{"formula": "Mg2Si", "sg": "Fm-3m, No. 225", "xc": "vdW-DF2", "lowest optical phonon at the zone centre (negative if imaginary) [cm⁻¹]": 258.9}
{"formula": "MgCd2Co3O6", "sg": "P3m1, No. 156", "xc": "MACE-MPA-0 (machine-learned potential)", "lowest optical phonon at the zone centre (negative if imaginary) [cm⁻¹]": 25.83}
{"formula": "SnCdO2", "sg": "P4/nmm, No. 129", "xc": "PBE+D3(BJ)", "volume [Å³/atom]": 16.2}
{"formula": "HfZrTi2Si8", "sg": "Cm", "xc": "DFT-r2SCAN", "density of states within about 0.4 eV of the Fermi level [states/eV per atom]": 0.246}
{"formula": "ordered Sn0.5625Si0.4375", "sg": "Cm, No. 8", "xc": "HSE03", "calculated smallest direct gap [eV]": 0.292}
{"formula": "NbCrSi", "sg": "P-62m, No. 189", "case": "uniaxial strain ε = +1.6% along [11-20]", "xc": "TPSS", "density of states within about 0.2 eV of the Fermi level [states/eV per atom]": 0.521, "energy relative to the unstrained cell [meV/atom]": 3.007, "uniaxial stress, positive in tension [GPa]": 4.449}
{"formula": "Hf3TiAl2C2", "sg": "P-3m1", "case": "-0.75% biaxial strain in the (0001) plane", "xc": "DFT-PBEsol", "volume [Å³/atom]": 15.5}
{"formula": "Au3In4Sn2", "sg": "P-3m1", "case": "P-3m1 order with 67% unlike pairs", "xc": "TPSS", "density of states within about 0.2 eV of the Fermi level [states/eV per atom]": 0.359, "energy relative to the P3m1 order [meV/atom]": -0.488}
{"formula": "Sn3CuO4", "sg": "P4mm", "xc": "rVV10", "volume [Å³/atom]": 17.3}
{"formula": "HfSnSe4", "case": "2D form, both in-plane lattice constants changed by -0.5%", "xc": "DFT-PBEsol", "mean distance to the nearest neighbour [Å]": 2.671, "height between the outermost atoms [Å]": 3.196, "shortest distance from Hf to its first shell of neighbours [Å]": 2.659, "longest distance from Hf to its first shell of neighbours [Å]": 2.681}
{"formula": "ordered Sn0.25Si0.75O2", "sg": "C2, No. 5", "case": "under biaxial strain of +1.5% in the (001) plane", "xc": "rigid-ion Morse (force field)", "energy relative to the unstrained cell [meV/atom]": 0.658, "mean in-plane stress, positive in tension [GPa]": 0.458}
{"formula": "PbSi3CGe3", "sg": "Pmm2, No. 25", "case": "under biaxial strain of +1% in the (100) plane", "xc": "DFT-PBE", "calculated band gap [eV]": 0.00}
{"formula": "MgAl", "sg": "P2/m, No. 10", "case": "uniaxial strain ε = +0.5% along [001]", "xc": "DFT-r2SCAN", "density of states within about 0.2 eV of the Fermi level [states/eV per atom]": 0.424}
{"formula": "Co3NiCu3Zn", "sg": "P-6m2, No. 187", "xc": "RPBE", "remark": "doubtful: it includes the strain energy of another functional's geometry", "formation energy [eV/atom]": 0.12}
{"formula": "monoclinic Ga2S3", "sg": "Cc, No. 9", "case": "[100], [010] shear strain component = +4.5%", "lab value": "unstrained Ga2S3 (α, monoclinic, Cc): optical gap = 3.44 eV", "xc": "PBE+D3", "calculated smallest direct gap [eV]": 1.586}
{"formula": "ordered Mg0.5Zn0.5O", "sg": "P3m1, No. 156", "case": "under biaxial strain of +3% in the (0001) plane", "xc": "DFT-PBEsol", "remark": "without LO-TO splitting", "highest zone-center phonon [cm-1]": 513}